First-principles data

otherwise clean Si(111)-2×2 with adatoms, reaction Br* + H* → HBr(g) (recombinative desorption) at an adatom and the nearest rest atom (Ge-Br and Ge-H), 1.54 nm² supercell / rev-vdW-DF2//r2SCAN+rVV10 (remark: r2SCAN+rVV10 missed its lab check on barriers; no saddle was found) / barrier height ΔE‡: 1.58 eV
RuSi (space group Pm-3m, #221), relaxed shear on the (110) plane in the [001] direction at a fixed hydrostatic pressure of −2 GPa, stress and strain measured from equilibrium at that pressure / r2SCAN (remark: past the first instability in r2SCAN) / volume strain ε<sub>V</sub> under 35% applied shear strain: 7.5 %
amorphous Al2O3 on amorphous InGa3Zn2O8, O atom (bonded to 2 Al at 1.76 to 1.91 Å and 1 In at 2.11 Å; 0.9 Å into the amorphous Al2O3 from the interface) in a stack / PBEsol ΔSCF on HSE06 geometries (remark: atoms' shifts narrowly missed their lab check; one small model of the interface) / O 1s binding energy shift relative to the average inside the amorphous Al<sub>2</sub>O<sub>3</sub>: -0.38 eV / initial-state O 1s CLS (vs. a-Al<sub>2</sub>O<sub>3</sub> interior average): 0.18 eV / screening contribution to the O 1s binding energy shift relative to the average in the amorphous Al<sub>2</sub>O<sub>3</sub> interior: -0.56 eV
reaction Al(CH3CH(CH2)CH3)2(acac)* → Al(CH3CH(CH2)CH3)(acac)* + CH3CH(CH2)CH3* on Al/Cu-terminated θ-CuAl2(101), acac: acetylacetonate / harmonic transition-state theory on RPBE//rev-vdW-DF2 (remark: the reactant is unbound in this method, so this means little) / lg(k<sub>fwd</sub>/s⁻¹) at 200 °C: 6.8 / lg(k<sub>fwd</sub>/s⁻¹) at 300 °C: 7.9 / lg(k<sub>fwd</sub>/s⁻¹) at 400 °C: 8.6
Ir (space group Fm-3m, #225), (111) cleavage with H occupying interstitial sites on the fracture plane, Γ_H = 31.27 nm⁻² (2 per primitive 2D cell), cell charge q = 0, cleaved between atomic planes spaced by 2.22 Å / PBEsol on rescaled r2SCAN geometries (remark: not checked against measurements; the guests by themselves already part the crystal) / change in rigid work of separation per H atom relative to the pure crystal: -1.05 eV / critical stress σ<sub>c</sub> for rigid cleavage, estimated at the r²SCAN peak-stress opening: 1.06 GPa / peak traction change Δσ<sub>max</sub>/σ<sub>max</sub>,0 relative to the pure crystal (estimated at the r²SCAN peak opening): -97.7 %
a-WO<sub>3</sub>, reaction W-O + H2O → W-OH + H-O of one molecule with one W-O bond, site selected as typical, W–O distance 1.94 Å, first shell of 6 O for the attacked W and 2 W for the leaving O, W–O–W = 121° / rev-vdW-DF2 on r2SCAN+rVV10 geometries (remark: the same calculation in r2SCAN+rVV10 missed its lab check on reaction energies; a learned potential made the glass; other bonds change too; its cells are open ones, with large voids; the search is unsure in glasses with a metal) / energy of the product minus that of the free molecule plus the empty glass: 0.34 eV
gaseous GeHI3, name: triiodogermane / G0W0@ωB97X-D3(BJ)//ωB97X-D3(BJ) (remark: not checked against measurements) / binding energy of occupied level 8 counted down from the HOMO, degenerate levels counted once: 21.4 eV / binding energy of occupied level 9 counted down from the HOMO, degenerate levels counted once: 22.6 eV
Nb self-diffusion in bulk bcc Nb / PBEsol (remark: the same calculation in r2SCAN missed its lab check) / activation energy of diffusion, E<sub>a</sub>, with any defect formation energy included: 3.26 eV
amorphous indium zinc oxide (1:3 In:Zn) with one O replaced by F, where the host O atom was bonded to In at 2.08, 2.11 and 2.35 Å and to Zn at 2.15 Å / HISS (remark: a learned potential made the glass; not checked against measurements; one site in one model) / Fermi level, counted upwards from the conduction band minimum, at which the ion takes two electrons and parts into a neutral O vacancy and a distant ion (charge +1): 0.36 eV
Q³ α-cristobalite SiO<sub>2</sub>(101) surface (4.9 SiOH nm⁻²), band of the antisymmetric Mo-C stretch of C bonded to Mo and O (mixed with the skeletal bend at C bonded to Mo and O; skeletal bend at Mo bonded to five C and O; 3 modes per cell) at the reacting site after the step Mo(CO)6 → Mo(CO)5* + CO, cell area 1.6 nm² / r2SCAN+rVV10 (remark: such values missed their lab check in r2SCAN+rVV10; the product may have lower forms; less sure, as it couples to atoms that were held) / harmonic band position averaged over modes with intensities as weights: 370 cm-1 / harmonic frequency of the deuterated isotopologue (D replacing H): 372 cm-1
single Sn atom adsorbed at a close-packed step of Au(100) / transition-state theory on r2SCAN+rVV10 (remark: this method missed its lab check on barriers) / Γ<sub>edge</sub> per path for hops along the step foot at 25 °C: 530000 s⁻¹ / Γ<sub>edge</sub> per path for hops along the step foot at 100 °C: 1.2e+07 s⁻¹ / Γ<sub>edge</sub> per path for hops along the step foot at 250 °C: 3.9e+08 s⁻¹ / Γ<sub>edge</sub> per path for hops along the step foot at 400 °C: 2.8e+09 s⁻¹
Al(N(CH<sub>3</sub>)<sub>2</sub>)(C<sub>2</sub>H<sub>5</sub>)* -> Al(C<sub>2</sub>H<sub>5</sub>)* + N(CH<sub>3</sub>)<sub>2</sub>* on D023-ZrAl<sub>3</sub>(110), Al terminated / rev-vdW-DF2 (remark: this method missed its lab check) / reaction barrier measured from the adsorbed reactant: 0.72 eV